The etch step (*O)2Si(OH)2 + H2O(g) + H2O(g) → (*O)Si(OH)3 + *OH + H2O(g) (H2O breaking the Si-O back bond, with a second H2O as the proton's relay; once the site has reacted with 1 H2O) on α-cristobalite SiO2(101) with 4.9 NH2 per nm² (1.63 nm² cell) was studied in HSE06-D3(BJ)//r2SCAN+rVV10 (remark: not checked against measurements; the surface is metastable, as it has a lower form), where its combined adsorption energy E$_{ads}$ of both molecules in the pre-reaction complex (negative if favourable) equals -1.07 eV, its reaction energy from separated reactants to separated products equals 0.15 eV, its ΔE on going from isolated reactants to isolated products at the preferred site among those tested equals -0.24 eV and its energy of the adsorbed products relative to the separated reactants equals -0.57 eV.